Ti2YS (space group R3m), on the lattice of Ti2InS | DFT (r2SCAN) | mean distance to the nearest neighbour: 2.485 Å | mean distance from the Y site to its 13 nearest neighbours: 3.241 Å
SrFe$_2$O$_6$ (space group P$\bar{3}$1m) | LDA+U (remark: not the ground state) | net moment: 0.7 μB per atom
TaPt2SSe5 (space group P3m1), at 1 GPa | HISS+SOC | calculated band gap: 0.0 eV
Ca$_4$PCl$_5$ (space group C2/m), -2% axial strain in the [100] direction | DFT-PBEsol | static permittivity: 8
K$_2$BeGeTe$_4$ (space group I$\bar{4}$), +2% biaxial strain parallel to (001) | DD-r2SCANH | calculated smallest direct gap: 2.337 eV
HfTaGa (space group Ima2) | hybrid DFT (HSE06) | density of states within about 0.2 eV of the Fermi level: 0.289 states/eV per atom
CuAgZnGeS$_4$ (space group I$\bar{4}$), shear strain of +1.12% between the [110] and [001] directions | hybrid DFT (HSE06) | mean distance to the nearest neighbour: 2.303 Å | shortest distance from Ag to its first shell of neighbours: 2.516 Å | longest distance from Ag to its first shell of neighbours: 2.521 Å
Ag2InGaSe4 (space group I-42m) | rMS-RPBEl | volume: 27 Å³ per atom
Ba$_2$Sn$_3$PbO$_6$ (space group P1) | MACE-MPA-0 (machine-learned potential) | shear modulus (Hill average): 14.31 GPa | Young's modulus (Hill average): 36.70 GPa | highest zone-centre vibration of the computed cell: 525.8 cm⁻¹ | energy of mixing from BaSn2O3 and BaPb2O3 in the C2/c structure: -8.753 meV/atom | Poisson's ratio (Hill average): 0.282 | longitudinal speed of sound in a polycrystal: 2.867 km/s
Sn$_2$PbSi (space group P3m1) | DFT (LDA) | volume: 30 Å³ per atom
PtPdAgGa (space group P4mm) | MS-PBEl | volume: 15 Å³ per atom
Ba3Ga2O6 (space group I4/mmm) | hybrid DFT (HSE06) | calculated smallest direct gap: 2.950 eV
MgZrNi2 (space group Fm-3m), +1.5% shear strain between [001] and [110] | PBEsol+SOC | density of states within about 0.2 eV of the Fermi level: 0.716 states/eV per atom | mean Fermi velocity: 4.465 10⁵ m/s
Ca2Zn3O5 (space group R3m) | DFT-PBEsol (remark: doubtful) | static permittivity: 10
MnFe$_2$Co$_3$ (space group P2/m) | rVV10+SOC | density of states within about 0.2 eV of the Fermi level: 1.445 states/eV per atom | largest spin moment on one atom: 1.582 μB | largest orbital moment on one atom, in size: 0.039 μB
Ti$_3$Te (space group P6$_3$/mmc) | PET-OMAD-S (machine-learned potential) | energy relative to the Pm-3n structure: 111.5 meV/atom
Y2S3 (space group P-3m1) | HSE12 | calculated band gap: 3.0 eV [measured: Y2S3 (monoclinic, P21/m): band gap = 2.58 eV]
ordered MoSSe$_{0.5}$Te$_{0.5}$ (space group Cm), (100) in-plane biaxial strain of +2%, no out-of-plane cell relaxation | HSEsol | calculated smallest direct gap: 1.556 eV
BaSrIn2Al2 (space group P4mm) | DFT (r2SCAN) | volume: 30 Å³ per atom
Ti$_4$N (space group Pm$\bar{3}$m) | OFR2 | volume: 14 Å³ per atom
CuScAl$_4$O$_8$ (space group R3m) | hybrid DFT (HSE06) | density: 4.182 g/cm³ | mean distance to the nearest neighbour: 1.872 Å | lattice constant a: 5.694 Å | lattice constant c: 14.61 Å | mean distance from the Sc site to its 6 nearest neighbours: 2.071 Å
ordered InSb$_{0.75}$P$_{0.25}$ (space group Cm) | BEEF-vdW | lowest optical phonon at the zone centre (negative if imaginary): 25.32 cm⁻¹
ordered ScTiSi$_{0.75}$Ge$_{0.25}$ (space group I4mm) | DFT-PBEsol | bulk modulus: 107 GPa
ZrSe$_2$ (space group P6$_3$/mmc) | GFN1-xTB (tight binding) (remark: doubtful: it relaxed to a cell whose proportions differ from the given one's by over 8%) | volume: 24 Å³ per atom
SrAgIn$_2$Sn (space group I4mm) | SevenNet-0 (machine-learned potential) | shear modulus (Hill average): 6.81 GPa | Young's modulus (Hill average): 19.27 GPa | elastic constant C11: 43.73 GPa | elastic constant C12: 33.15 GPa | elastic constant C13: 34.08 GPa | elastic constant C33: 56.86 GPa
YAlGe (space group P-6m2) | DFT (r2SCAN) | density of states within about 0.2 eV of the Fermi level: 0.174 states/eV per atom | mean Fermi velocity: 4.158 10⁵ m/s | Drude plasma energy (mean over directions): 2.295 eV | Drude plasma energy (along c): 2.295 eV | resistivity times mean free path, ρλ (mean over directions): 49.69 10⁻¹⁶ Ω m² | resistivity times mean free path, ρλ (in the basal plane): 50.77 10⁻¹⁶ Ω m²
Cs2AgIrCl6 (space group P-3m1, No. 164) | LDA+SOC | mean electron mass: 1.38 electron masses
CuHg$_2$GaTe$_3$S (space group Cm), +2.4% biaxial strain parallel to (001) | PET-OMAD-S+D3(BJ) (machine-learned potential) | volume: 27 Å³ per atom
RbBeBr$_2$Cl (space group Cmc2$_1$) | r2SCAN+D3(BJ) (remark: doubtful: it includes the strain energy of another functional's geometry) | energy of formation: -1.8 eV per atom
Cs$_2$TlInTe$_2$ (space group Pm) | DFT-PBEsol | energy of formation: -0.6 eV per atom
Ta$_3$Ru$_4$Cu (space group Pmmm), +4.5% axial strain in the [001] direction | HISS+SOC | density of states within about 0.2 eV of the Fermi level: 0.089 states/eV per atom | energy relative to the unstrained cell: 29.23 meV/atom | uniaxial stress, positive in tension: 13.90 GPa
Cs$_2$Al$_2$As$_2$S (space group C2/m), at 8 GPa | PET-OMat-S (machine-learned potential) (remark: without LO-TO splitting) | top optical phonon: 486 cm⁻¹